We ran r2SCAN+D4 on In$_2$GaAs$_3$ (P3m1, no. 156) (+3% biaxial strain in the (0001) plane) and found that its E(ε) − E(0) is 17.95 meV atom⁻¹ and its mean biaxial stress (tension positive) is 3.504 GPa.
When ordered KAgSe$_{0.5}$Te$_{0.5}$ (P4mm, no. 99) (+2.4% uniaxial strain along [001]) is calculated with PBE, the E(ε) − E(0) is 1.289 meV atom⁻¹ and the uniaxial stress (tension positive) is 0.560 GPa.
We ran MACE-MPA-0+D3(BJ) (machine-learned potential) on WSTe (P-6m2, no. 187) (+2.4% uniaxial strain along [11-20]) and found that its E(ε) − E(0) is 5.130 meV atom⁻¹ and its uniaxial stress (tension positive) is 3.196 GPa.
When ordered Mg$_{0.5}$Zn$_{0.5}$O (P-4m2, no. 115) (+3.6% shear strain between [100] and [001]) is calculated with AM05, the E(ε) − E(0) is 3.399 meV atom⁻¹ and the shear component of the stress tensor is 2.513 GPa.
We ran MACE-MPA-0 (machine-learned potential) on orthorhombic RuB$_2$ (+2% uniaxial strain along [001]) and found that its E(ε) − E(0) is 6.359 meV atom⁻¹ and its uniaxial stress (tension positive) is 11.27 GPa.
When YAl$_3$O$_6$ (C2/m, no. 12) (-1.2% biaxial strain in the (001) plane) is calculated with PBE, the E(ε) − E(0) is 3.707 meV atom⁻¹ and the mean biaxial stress (tension positive) is -4.043 GPa.
We ran PET-OMat-S (machine-learned potential) on EuSrAsI (R3m, no. 160) (+6.75% shear strain between [1-100] and [0001]) and found that its E(ε) − E(0) is 9.250 meV atom⁻¹ and its shear component of the stress tensor is 1.298 GPa.
We ran PET-OMat-S+D3(BJ) (machine-learned potential) on ordered W$_{0.5}$Mo$_{0.5}$SSe (P3m1, no. 156) (-2% biaxial strain in the (0001) plane) and found that its E(ε) − E(0) is 11.60 meV atom⁻¹ and its mean biaxial stress (tension positive) is -5.160 GPa.
We ran PBE+D3(BJ) on ordered Sn$_{0.5}$Ge$_{0.5}$S$_{0.5}$Se$_{1.5}$ (P3m1, no. 156) (-1% uniaxial strain along [1-100]) and found that its E(ε) − E(0) is 0.798 meV atom⁻¹ and its uniaxial stress (tension positive) is -0.959 GPa.
When RbOs2O6 (Fd-3m) (-0.75% biaxial strain in the (001) plane) is calculated with MACE-MPA-0 (machine-learned potential), the E(ε) − E(0) is 0.956 meV atom⁻¹ and the mean biaxial stress (tension positive) is -1.385 GPa.
We ran WC on ordered Ba$_{0.5}$Sr$_{0.5}$TiO$_3$ (Cm, no. 8) (+3% shear strain between [100] and [010]) and found that its E(ε) − E(0) is 1.708 meV atom⁻¹ and its shear component of the stress tensor is 1.724 GPa.
When InGa3Te4 (P3m1) (-1% biaxial strain in the (0001) plane) is calculated with LDA, the E(ε) − E(0) is 1.619 meV atom⁻¹ and the mean biaxial stress (tension positive) is -0.891 GPa.
When cubic SrTiO3 (Pm-3m) (-1% biaxial strain in the (001) plane) is calculated with rigid-ion Morse (force field), the E(ε) − E(0) is 1.999 meV atom⁻¹ and the mean biaxial stress (tension positive) is -2.695 GPa.
We ran PBE+D3(BJ) on ordered Sn$_{0.5}$Si$_{0.5}$O$_2$ (F222, no. 22) (-2% biaxial strain in the (001) plane) and found that its E(ε) − E(0) is 2.469 meV atom⁻¹ and its mean biaxial stress (tension positive) is -1.141 GPa.
When ordered TaWGe$_{1.5}$Si$_{2.5}$ (Pm, no. 6) (+1.2% uniaxial strain along [001]) is calculated with PET-OMAD-S (machine-learned potential), the E(ε) − E(0) is 2.354 meV atom⁻¹ and the uniaxial stress (tension positive) is 4.175 GPa.
When 27R-SiC (R3m) (+4.5% uniaxial strain along [0001]) is calculated with MACE-MPA-0 (machine-learned potential), the E(ε) − E(0) is 32.63 meV atom⁻¹ and the uniaxial stress (tension positive) is 21.23 GPa.